Simulation summary

Crystal & Symmetry & System & Functional & Remark & Result \\
\hline
211 MAX phase Ta$_{2}$AlC & - & Al-site Cr, 1-in-8 replacement & HSE06 & doubtful & net spin magnetization integrated over the cell 3.683 Bohr magnetons \\
Rb$_{3}$NaMo$_{2}$O$_{8}$ & P$\bar{3}$m1 & Mo-site Ta, 1-in-6 replacement & TM & - & net spin magnetization integrated over the cell 1 Bohr magnetons; largest local spin magnetic moment μ$_{spin}$ 0.335 Bohr magnetons \\
MgCd2Zn3Te6 & Pmm2 & neutral Zn vacancy (site 2 of 3), 24-atom cell & r2SCAN+D3(BJ)-ATM & doubtful & net spin magnetization integrated over the cell 0.191 Bohr magnetons; largest local spin magnetic moment μ$_{spin}$ 0.053 Bohr magnetons \\
Co-åkermanite (Ca$_{2}$CoSi$_{2}$O$_{7}$) & - & Co-site Al, 1-in-4 replacement & PBEsol & - & net spin magnetization integrated over the cell 8 Bohr magnetons; largest local spin magnetic moment μ$_{spin}$ 2.281 Bohr magnetons \\
6R-TaSe2 & R3m & Mn substituting for Ta (site 2 of 2), 1 in 8 & HSE12 & - & net spin magnetization integrated over the cell 5.286 Bohr magnetons; largest local spin magnetic moment μ$_{spin}$ 4.191 Bohr magnetons \\
NbMn$_{4}$In & F$\bar{4}$3m & neutral vacancy on the In sublattice, 24 atoms/cell & r2SCAN & doubtful & net spin magnetization integrated over the cell 52.25 Bohr magnetons \\
Cs$_{2}$VF$_{6}$ & Fm$\bar{3}$m & vanadium-site Sb, 1-in-4 replacement & r2SCAN+rVV10 & - & net spin magnetization integrated over the cell 4 Bohr magnetons \\
Sr2B2S5 & P1 & neutral B-on-S antisite (site 3 of 5), 36-atom cell & PBEsol & - & net spin magnetization integrated over the cell 1 Bohr magnetons; largest local spin magnetic moment μ$_{spin}$ 0.114 Bohr magnetons \\
Al$_{2}$GaB$_{3}$N$_{6}$ & P31m & neutral vacancy on the B sublattice, 36 atoms/cell & r2SCAN & doubtful: the moment doesn't fit the electron count, so bands are partly filled on this k-mesh & net spin magnetization integrated over the cell 1.958 Bohr magnetons; largest local spin magnetic moment μ$_{spin}$ 0.423 Bohr magnetons \\
orthorhombic MgSiN$_{2}$ & Pna2$_{1}$ & Mg-site Ir, 1-in-8 replacement & r2SCAN & - & net spin magnetization integrated over the cell 1 Bohr magnetons; largest local spin magnetic moment μ$_{spin}$ 0.488 Bohr magnetons \\
CaCu$_{3}$Sn$_{4}$O$_{12}$ & Im$\bar{3}$ & O-site N, 1-in-24 replacement & r2SCAN+D3(BJ) & - & net spin magnetization integrated over the cell 5 Bohr magnetons; largest local spin magnetic moment μ$_{spin}$ 0.682 Bohr magnetons \\
CrF$_{5}$ & Pbcm & Cr-site Ta, 1-in-4 replacement & rVV10 & - & net spin magnetization integrated over the cell 3 Bohr magnetons; largest local spin magnetic moment μ$_{spin}$ 0.833 Bohr magnetons \\
Nb$_{4}$Pt$_{5}$Sn$_{5}$ & P1 & Pt-site Zn (7-fold site), 1-in-10 replacement & SOGGA11 & doubtful: the moment doesn't fit the electron count, so bands are partly filled on this k-mesh & net spin magnetization integrated over the cell 0.604 Bohr magnetons; largest local spin magnetic moment μ$_{spin}$ 0.128 Bohr magnetons \\
MgMn$_{2}$Rh$_{3}$ & P4/mmm & neutral antisite Rh on the Mn sublattice, 24 atoms/cell & PBEsol & doubtful & net spin magnetization integrated over the cell 27.54 Bohr magnetons \\
orthorhombic CuGeO$_{3}$ & - & Cu-site Ga, 1-in-6 replacement & rVV10 & not the ground state; doubtful: two programs disagree under rVV10 & net spin magnetization integrated over the cell 4.056 Bohr magnetons; largest local spin magnetic moment μ$_{spin}$ 0.573 Bohr magnetons \\
BeCdZn$_{2}$S$_{4}$ & R3m & S-site Sb (next to 1 Be and 3 Zn), 1-in-16 replacement & r2SCAN & doubtful: the moment doesn't fit the electron count, so bands are partly filled on this k-mesh & net spin magnetization integrated over the cell 0.778 Bohr magnetons; largest local spin magnetic moment μ$_{spin}$ 0.159 Bohr magnetons \\
SrAgBiSe$_{3}$ & P2$_{1}$/m & Bi-site Hf, 1-in-4 replacement & r2SCAN & doubtful: the moment doesn't fit the electron count, so bands are partly filled on this k-mesh & net spin magnetization integrated over the cell 0.555 Bohr magnetons; largest local spin magnetic moment μ$_{spin}$ 0.227 Bohr magnetons \\
Ag4TeO4S & P213 & Mo substituting for Ag (3-fold site), 1 in 16 & PBEsol+SOC & doubtful: the moment doesn't fit the electron count, so bands are partly filled on this k-mesh & net spin magnetization integrated over the cell 4.741 Bohr magnetons; largest local spin magnetic moment μ$_{spin}$ 3.244 Bohr magnetons; maximum absolute local orbital moment 0.033 Bohr magnetons \\
VMn$_{2}$Se$_{3}$ & Pm & Mn-site Cr (8-fold site), 1-in-8 replacement & vdW-DF2 & doubtful: the moment doesn't fit the electron count, so bands are partly filled on this k-mesh & net spin magnetization integrated over the cell 0.598 Bohr magnetons; largest local spin magnetic moment μ$_{spin}$ 3.450 Bohr magnetons \\
SrCa5O6 & C2/m & Bi substituting for Ca (site 1 of 3), 1 in 15 & PBEsol & - & net spin magnetization integrated over the cell 1 Bohr magnetons; largest local spin magnetic moment μ$_{spin}$ 0.172 Bohr magnetons \\
Ga$_{5}$Al$_{2}$As$_{6}$Sb & R3m & neutral Sb interstitial, 42 atoms/cell & PBEsol+D3(BJ) & doubtful: the moment doesn't fit the electron count, so bands are partly filled on this k-mesh & net spin magnetization integrated over the cell 0.501 Bohr magnetons; largest local spin magnetic moment μ$_{spin}$ 0.095 Bohr magnetons \\
YSc$_{2}$GaN$_{4}$ & Pm & Sc-site Mg (site 2 of 2), 1-in-8 replacement & AM05 & doubtful & net spin magnetization integrated over the cell 0.411 Bohr magnetons; largest local spin magnetic moment μ$_{spin}$ 0.057 Bohr magnetons \\
wurtzite ZnSe & - & Zn-site Zr, 1-in-24 replacement & r2SCAN-L & doubtful: the moment doesn't fit the electron count, so bands are partly filled on this k-mesh & net spin magnetization integrated over the cell 1.75 Bohr magnetons; largest local spin magnetic moment μ$_{spin}$ 1.063 Bohr magnetons \\
HgGaTeI & - & Ga-site Zn in a sheet, 1-in-9 replacement & PBEsol & doubtful & net spin magnetization integrated over the cell 0.500 Bohr magnetons; largest local spin magnetic moment μ$_{spin}$ 0.056 Bohr magnetons \\